transition-state theory on PBEsol predicts that a single platinum adatom at a close-packed step of Rh(100) (remark: the same calculation in r2SCAN+rVV10 missed its lab check on barriers) has a rate per path of descending the step by a hop (25 °C) of 1.8e-10 s⁻¹, a rate per path of descending the step by a hop (100 °C) of 5e-06 s⁻¹, a rate per path of descending the step by a hop (250 °C) of 0.58 s⁻¹ and a rate per path of descending the step by a hop (400 °C) of 370 s⁻¹.
transition-state theory on PBEsol gives a single Au adatom at an A step (with a square microfacet) of Ru(0001) (remark: the same calculation in r2SCAN+rVV10 missed its lab check on barriers) a rate per path of descending the step by a hop (25 °C) of 6.7e+06 s⁻¹, a rate per path of descending the step by a hop (100 °C) of 7.7e+07 s⁻¹, a rate per path of descending the step by a hop (250 °C) of 1.2e+09 s⁻¹ and a rate per path of descending the step by a hop (400 °C) of 5.7e+09 s⁻¹.
transition-state theory on RPBE with r²SCAN+rVV10's prefactor predicts that a single Mo adatom at a B step (with a triangular microfacet) of Ir(111) (remark: the same calculation in r2SCAN+rVV10 missed its lab check on barriers; the adatom is metastable, as it's lower once it enters or rearranges the surface) has a rate per path of descending the step by a hop (25 °C) of 3800 s⁻¹, a rate per path of descending the step by a hop (100 °C) of 240000 s⁻¹, a rate per path of descending the step by a hop (250 °C) of 2.8e+07 s⁻¹ and a rate per path of descending the step by a hop (400 °C) of 3.9e+08 s⁻¹.